nickel (Fm$\bar{3}$m) was studied in rSCAN, where its average DOS within approximately ±0.2 eV of the Fermi level equals 1.244 states/eV per atom, its average v$_{F}$ equals 3.550 10⁵ m/s, its degree of spin polarisation around E$_{F}$ equals -77.00 % and its largest local magnetic moment (spin contribution) equals 0.793 μ_B. In experiments on Ni (Fm-3m), the ordered moment is 0.6 μB (fcc, for Ni, 0 K, neutron diffraction).
Within DFT (LDA), TaSiAs(100) surface (P4/nmm) (8.7 Å film) is found to have an average DOS within approximately ±0.2 eV of the Fermi level of 0.501 states/eV per atom.
Within DFT-r2SCAN, L10 CuNi(110) surface (P4/mmm) (5.2 Å film) (remark: doubtful) is found to have an average DOS within approximately ±0.2 eV of the Fermi level of 1.505 states/eV per atom.
CuAlTe2 (R-3m) was studied in DFT-r2SCAN, where its average DOS within approximately ±0.2 eV of the Fermi level equals 0.396 states/eV per atom and its average v$_{F}$ equals 5.706 10⁵ m/s.
Within DFT-PBEsol, AgCuIn$_{4}$(100) surface (I422) (6.8 Å film) is found to have an average DOS within approximately ±0.2 eV of the Fermi level of 0.419 states/eV per atom.
Within DFT-PBE, Ru$_{3}$Co(100) surface (Imm2) (8.0 Å film) is found to have an average DOS within approximately ±0.2 eV of the Fermi level of 1.408 states/eV per atom, a degree of spin polarisation around E$_{F}$ of -7.42 % and a largest local magnetic moment (spin contribution) of 1.759 μ_B.
A sheet of MoPI (P63mc) (2 layers) was studied in DFT (LDA), where its average DOS within approximately ±0.2 eV of the Fermi level equals 0.489 states/eV per atom.
MgReN$_{2}$(11$\bar{2}$0) surface (P6$_{3}$/mmc) (4.3 Å film) was studied in DFT-PBEsol, where its average DOS within approximately ±0.2 eV of the Fermi level equals 0.588 states/eV per atom.